Li3PmSe6Tb2 [C2/m] was studied in r²SCAN, where its nearest neighbours (Li–Se) equals 2.81 Å, its nearest neighbours (Tb–Se) equals 2.87 Å and its nearest neighbours (Pm–Se) equals 2.92 Å.
Within r2SCAN+rVV10, La2Na3ScSe6 [C2/m] is found to have a nearest neighbours (Sc–Se) of 2.76 Å, a nearest neighbours (Na–Se) of 2.97 Å and a nearest neighbours (La–Se) of 2.98 Å.
La2NNiSn [P2_1/m] was studied in r²SCAN, where its nearest neighbours (Ni–N) equals 1.88 Å, its nearest neighbours (La–N) equals 2.41 Å and its nearest neighbours (Ni–Sn) equals 2.57 Å.
Within r²SCAN, AuNi4Ta [F-43m] is found to have a nearest neighbours (Ni–Ni) of 2.36 Å, a nearest neighbours (Ni–Au) of 2.76 Å and a nearest neighbours (Ta–Ni) of 2.76 Å.
AmLi7O6 [R3] was studied in r²SCAN, where its nearest neighbours (Li–O) equals 1.86 Å and its nearest neighbours (Am–O) equals 2.12 Å.
Within r2SCAN+rVV10, VAt3 [P63/mcm] is found to have a nearest neighbours (V–At) of 2.85 Å.
AuOSbSe [P2_1] was studied in r²SCAN, where its nearest neighbours (Sb–O) equals 2.03 Å and its nearest neighbours (Au–Se) equals 2.42 Å.
Within r2SCAN+U, Cu4O9P2 [P-1] is found to have a nearest neighbours (P–O) of 1.52 Å and a nearest neighbours (Cu–O) of 1.90 Å.
CoPt2Cu [P4/mmm] was studied in r²SCAN, where its nearest neighbours (Co–Pt) equals 2.63 Å and its nearest neighbours (Pt–Cu) equals 2.66 Å.
C7H8KNO3 [P2_1/c] was studied in r2SCAN+rVV10, where its nearest neighbours (O–H) equals 0.97 Å, its nearest neighbours (N–H) equals 1.01 Å, its nearest neighbours (C–H) equals 1.08 Å, its nearest neighbours (C–O) equals 1.26 Å, its nearest neighbours (C–N) equals 1.38 Å and its nearest neighbours (C–C) equals 1.39 Å.
Within r²SCAN, CoLiSnTi [F-43m] is found to have a nearest neighbours (Li–Sn) of 2.63 Å, a nearest neighbours (Li–Ti) of 2.63 Å and a nearest neighbours (Ti–Co) of 2.63 Å.
Within r²SCAN, Al2Ca2Cu3 [C2/m] is found to have a nearest neighbours (Cu–Al) of 2.46 Å and a nearest neighbours (Ca–Cu) of 2.96 Å.
AuCuSi [Fmmm] was studied in r²SCAN, where its nearest neighbours (Cu–Cu) equals 2.34 Å, its nearest neighbours (Cu–Si) equals 2.44 Å and its nearest neighbours (Au–Si) equals 2.48 Å.
Within r²SCAN, MnPt2Zn [I4/mmm] is found to have a nearest neighbours (Mn–Pt) of 2.69 Å and a nearest neighbours (Pt–Zn) of 2.69 Å.
Bi2In3Sr2 [C2/m] was studied in r2SCAN+rVV10, where its nearest neighbours (In–In) equals 2.89 Å, its nearest neighbours (In–Bi) equals 3.06 Å and its nearest neighbours (Sr–Bi) equals 3.50 Å.
Y3Zn2Ga4 [C2/m] was studied in r²SCAN, where its nearest neighbours (Zn–Ga) equals 2.48 Å and its nearest neighbours (Y–Ga) equals 3.03 Å.